compound  case  method  remark  result
α-cristobalite SiO$_{2}$ cut along the (101) plane and hydroxylated to 4.9 Q³ Si–OH groups per nm²  etch step (*O)3Si(NH2) + HF(g) + H2O(g) → (*O)2SiF(NH2) + *OH + H2O(g) (HF breaking the Si-O back bond, with H2O as the proton's relay), in-plane cell area of 1.63 nm²  RPBE//r2SCAN+rVV10  r2SCAN+rVV10 missed its lab check on barriers; a better way to the gas may need less; a proton is already shared or passed in the adsorbed state; other bonds change too  effective activation energy E$_{a}$,eff (largest rise from any state to any subsequent state, desorption included) 1.86 eV
F diffusion into the Ru(0001) surface  the most weakly bound atom of an adsorbed layer of 5.2 F atoms/nm² (3 per cell), with the others left on the surface, from its most stable site on the surface to that 2.15 to 4.3 Å deep  RPBE on rescaled rev-vdW-DF2 geometries  not checked against measurements; the saddle leads to a state with a displaced host atom; the saddle leads to a state with another adatom moved  ZPE-uncorrected overall barrier 7.62 eV
α-AlF3(01-12) at its fivefold site  ligand transfer F* + TiCl4 → Cl* + TiFCl3, which hands Cl to a top Al atom (originally bonded to 5 F; already with 1 Cl in place of as many F), 1.92 nm² cell  RPBE//r2SCAN+rVV10  r2SCAN+rVV10 missed its lab check on barriers; a higher saddle may lie on the way; no saddle was found; other bonds change too; the barrier may be largely the molecule's release from another site; the ligand ends on another atom  E$_{a}$,overall (largest rise from any state to a later one, incl. desorption) 0.17 eV
H/Si(111) at a coverage of one H on every top-layer Si atom  etch step (*Si)GeH(OH)2 + H(g) → *Si• + GeH2(OH)2(g) (H• breaking the last Ge-Si back bond, from the Ge side), in-plane cell area of 1.15 nm²  HSE06-D3(BJ)//r2SCAN+rVV10 with a ωB97M-V cluster correction  r2SCAN+rVV10 missed its lab check on barriers; for an etchant aimed at that atom, though a free one may go elsewhere; no saddle was found; semilocal DFT tends to lower or remove radicals' barriers  effective activation energy E$_{a}$,eff (largest rise from any state to any subsequent state, desorption included) 0.26 eV
inward diffusion of O at the Ni/Si-terminated NiSi(010) surface  axes b < a < c, 1.7 O atoms/nm², from its most stable site up to 2.15 Å deep to that 2.15 to 4.3 Å deep  BEEF-vdW on rescaled rev-vdW-DF2 geometries  not checked against measurements; the saddle leads to a state with a displaced host atom  ZPE-uncorrected overall barrier 0.66 eV